Simulation summary

Within r2SCAN on r2SCAN+rVV10 geometries, reacted N2O (split into N2 (with no bond to the surface) and O (on Si)) on Si(100)-(2×1), with one H on each dimer atom (coverage 0.85 per nm²) (remark: other products may be lower) is found to have a vacuum-level shift upon adsorption (vs. the adsorbate-free surface) of 0.07 eV.
Intact adsorbed AlMeCl2 on amorphous SiO2 bearing 4.1 OH groups per square nanometer (adsorbate coverage of 0.69 per nm²) was studied in r2SCAN on r2SCAN+rVV10 geometries (remark: one small patch, and a learned potential made the glass; the surface is metastable, as it has a lower form), where its vacuum-level shift upon adsorption (vs. the adsorbate-free surface) equals 0.45 eV.
Reacted NF3 (split into NO (with O from the slab, with no bond to the surface) and 3 × F (on Al)) on amorphous Al2O3 with 7.2 F per nm² (coverage 0.90 per nm²) was studied in r2SCAN on r2SCAN+rVV10 geometries (remark: one small patch, and a learned potential made the glass; the surface is metastable, as it has a lower form; other products may be lower), where its vacuum-level shift upon adsorption (vs. the adsorbate-free surface) equals -1.21 eV.
Within r2SCAN on r2SCAN+rVV10 geometries, reacted SiMe3Cl (split into C3H9Si (on O) and Cl (on Hf)) on fluorinated monoclinic HfO2(001), with 7.6 bridging F per nm² (coverage 0.95 per nm²) (remark: one of several forms of this termination; the surface is metastable, as it has a lower form; other products may be lower) is found to have a vacuum-level shift upon adsorption (vs. the adsorbate-free surface) of -0.31 eV.
Intact adsorbed CO on bare (0001)-oriented β-Si3N4 surface (adsorbate coverage of 0.67 per nm²) was studied in r2SCAN on r2SCAN+rVV10 geometries (remark: the surface is metastable, as it has a lower form), where its vacuum-level shift upon adsorption (vs. the adsorbate-free surface) equals -0.05 eV.
Reacted MoO2Cl2 (split into ClMoO2 (on O) and Cl (on Ga)) on amorphous InGaZnO4 bearing 6.9 OH groups per square nanometer (adsorbate coverage of 0.86 per nm²) was studied in r2SCAN on r2SCAN+rVV10 geometries (remark: one small patch, and a learned potential made the glass; the surface is metastable, as it has a lower form; other products may be lower), where its vacuum-level shift upon adsorption (vs. the adsorbate-free surface) equals 0.56 eV.